Calculated properties

## Co8O(PO4)4Cl3 (P1, triclinic)
HSE06 results
calculated band gap: 2.63 eV

## CaB2O4 (Aea2, orthorhombic)
HSE06 results
calculated band gap: 7.16 eV

## K3LaSb2 (Ibam, orthorhombic)
HSE06 results
calculated band gap: 1.74 eV

## TcCo2RuP2 (Pmn21)
r2SCAN results
calculated band gap: 0.00 eV